At the hybrid DFT (HSE06) level, rhombohedral WSnS2Se2 (R3m) (remark: doubtful) shows a calculated E_gap of 0.3 eV.
At the hybrid DFT (HSE06) level, cubic Zn3Al (Pm-3m) (remark: without LO-TO splitting) shows a highest Γ-point phonon frequency of 223 1/cm.
According to DFT (PBEsol), rhombohedral Mg6HgSe3Te4 (R3m) has a cell volume per atom of 30 A^3/atom.
According to MS-B86bl, SrLaAg2Ga2 (P-3m1) has a cell volume per atom of 25 A^3/atom.
According to PET-OMat-S (machine-learned potential), tetragonal WNi3Ga2 (P4/mmm) has a lowest q = 0 optical phonon frequency ν_opt (minus sign if imaginary) of 85.95 1/cm.
According to GFN1-xTB (tight binding), Si3GeSn2 (I-4m2) (+1% biaxial strain in the (001) plane) has a cell volume per atom of 26 A^3/atom.
At the HISS level, orthorhombic CaAlGaPo4 (I222) shows a calculated E_gap of 0.9 eV.
At the hybrid DFT (HSE06) level, ScRh2Cu (P4/mmm) shows a calculated E_gap of 0.0 eV.
At the LAK level, tetragonal LiCa2PSe (P4/mmm) ((001) biaxial strain, ε = -3%) shows an E_strained − E_unstrained of 22.59 meV/atom and an average in-plane stress (tensile positive) of -4.654 GPa.
At the PET-OMAD-S (machine-learned potential) level, monoclinic ordered GaP0.5As0.5 (C2/m) shows a lattice thermal conductivity (κ_xx + κ_yy + κ_zz)/3 at room temperature of 17.44 W/(m K) and a κ_l,avg (300 K, no isotope scattering) of 17.66 W/(m K). In experiments on GaP0.5As0.5 (alloy, F-43m), the thermal conductivity is 0.14 W/(cm K), or 14 W/(m K) (polycrystal, 273 K, Te-, Se- or Si-doped, n = 2-4e18 cm-3).
At the hybrid DFT (HSE06) level, BaSn2O3 (Imma) shows a cell volume per atom of 22 A^3/atom.
According to PBEsol+U, Y2CuZnBi2O2 (P-4m2) has a density of electronic states g(E) within roughly 0.2 eV on either side of the Fermi level of 0.140 states/eV per atom.